Calculated properties

Compound, Symmetry, System, Theory, ΔE_f [eV]
Ti2CoNiSi8, #65, "neutral interstitial Ni (Ni_i), 24-atom cell, from the pure elements", r2SCAN meta-GGA, -0.29